Calculated properties

Formula & Case & Functional & Remark & Result \\
\hline
amorphous multicomponent oxide with In, Ga and Zn cations in a mole ratio of 1:2:1 & O atom (bonded to 2 In and 1 Ga; 2.66 Å from the defect) at an O vacancy (charge +2; the missing O was bonded to 2 In, 1 Ga and 1 Zn; nearest metals Ga at 2.1 Å, In at 2.3 Å, Zn at 2.6 Å, In at 3.1 Å and Zn at 3.3 Å) & r2SCAN & such values missed their lab check; a learned potential made the glass & quadrupole coupling C_Q of ¹⁷O 4.42 MHz; field-gradient asymmetry η 0.29 \\
amorphous multicomponent oxide with In, Ga and Zn cations in a mole ratio of 5:1:6 & O atom (bonded to 2 In and 1 Zn; to 2 In and 2 Zn without the defect; 2.82 Å from the defect) at an O vacancy (charge +2; the missing O was bonded to 1 In and 2 Zn; nearest metals In at 2.2 Å, Zn at 2.7 Å, Zn at 2.8 Å, Zn at 2.8 Å and Zn at 3.0 Å) & r2SCAN & such values missed their lab check; a learned potential made the glass; includes a lasting rearrangement of the glass; the sign means little, as η is near 1 & quadrupole coupling C_Q of ¹⁷O -4.27 MHz; field-gradient asymmetry η 0.95 \\
amorphous multicomponent oxide with In, Ga and Zn cations in a mole ratio of 3:1:2 & O atom (bonded to 1 In and 2 Zn; 3.92 Å from the defect) at interstitial H (charge +1; as a hydroxyl; nearest metals Zn at 2.5 Å, In at 2.5 Å, In at 2.8 Å, In at 2.9 Å and Ga at 2.9 Å) & LAK on r²SCAN geometries & such values missed their lab check; a learned potential made the glass & quadrupole coupling C_Q of ¹⁷O 4.30 MHz \\
amorphous multicomponent oxide with In, Ga and Zn cations in a mole ratio of 1:4:1 & O atom (bonded to 3 Ga; 1.90 Å from the defect) at interstitial H (charge -1; as a hydroxyl; nearest metals Ga at 2.4 Å, Ga at 2.5 Å, Ga at 2.6 Å, Ga at 3.0 Å and In at 3.1 Å) & r2SCAN & such values missed their lab check; a learned potential made the glass; metals trap two of the electrons, and in HSE06 such forms are almost never as stable as charge +1 & quadrupole coupling C_Q of ¹⁷O 4.15 MHz; field-gradient asymmetry η 0.30 \\